First-principles data

PBEsol on r2SCAN geometries run on Hf at an Cu site in a-Cu₅₀Ta₅₀, averaged over sites (remark: not checked against measurements; a learned potential made the glass; only 1 site gave a value; sites were chosen for an easy hop of the host's atom) finished: binding energy to a neighbouring Cu vacancy (positive if they attract) = -0.01 eV, barrier to hop into a neighbouring Cu vacancy = 0.61 eV
RPBE on r2SCAN geometries run on Zn on Cu's site in amorphous Cu50Ta50, mean over sites (remark: not checked against measurements; a learned potential made the glass; only 2 sites gave a value; sites were chosen for an easy hop of the host's atom) finished: binding energy to a neighbouring Cu vacancy (positive if they attract) = 0.07 eV, barrier to hop into a neighbouring Cu vacancy = 0.46 eV